First-principles data

crystal	symmetry	functional	electron density of states mass [m_e]	effective density of conduction states at 300 K [per cm³]	distance to the next conduction band of its spin [eV]	distance to the conduction bottom of the other spin [eV]	hole mass [m_e]	hole density of states mass [m_e]
TiCr2CoO6	R3	r2SCAN+U	12	1.1e+21	0.00	0.03	12	20